First-principles data

Calculations on a-(GeO₂)₀.₈₂(ZnO)₀.₁₃(SiO₂)₀.₀₅ with r2SCAN with HSE06's shift (remark: a learned potential made the glass) yield a theoretical Tauc gap of 4.441 eV and a refractive index at 633 nm of 1.686.
With r2SCAN with HSE06's shift, we obtain for a-(In₂O₃)₀.₇₃₉(WO₃)₀.₂₆₁ (remark: a learned potential made the glass) a theoretical Tauc gap of 3.032 eV and a refractive index at 633 nm of 2.119.